First-principles data

| Compound | System | Functional | Remark | C_Q (e²qQ/h) of ¹⁷O [MHz] | EFG tensor asymmetry |
|---|---|---|---|---|---|
| a-In-Zn-O (cation ratio In:Zn = 1:1) | O atom (bonded to 1 In and 3 Zn; 3.60 Å from the defect) at interstitial H (charge +1; as a hydroxyl; nearest metals In at 2.6 Å, In at 2.7 Å, In at 2.8 Å, Zn at 3.0 Å and In at 3.1 Å) | DFT (r2SCAN) | such values missed their lab check; a learned potential made the glass | 2.97 | 0.82 |